Computed values

1. monoclinic Na₃Nd₂SbSe₆ (space group C2/m, no. 12): r2SCAN+rVV10 mean Bader basin volume (Na) 9.7 Å³, mean Bader basin volume (Nd) 19.8 Å³, mean Bader basin volume (Sb) 21.9 Å³, mean Bader basin volume (Se) 37.7 Å³
2. monoclinic PtGe₂Te₂S₂ (space group C2/m, no. 12): r2SCAN+rVV10 mean Bader basin volume (Pt) 20.6 Å³, mean Bader basin volume (Ge) 16.7 Å³, mean Bader basin volume (Te) 28.8 Å³, mean Bader basin volume (S) 27.0 Å³